Computed values

Ag5F6 (space group C2/m, #12)
functional: PBEsol
shortest distance between two atoms: 2.261 Å